According to optB88-vdW, Sn2CuAu (Pnnm) (remark: doubtful: it includes the strain energy of another functional's geometry) has an enthalpy of formation of -0.11 eV atom⁻¹.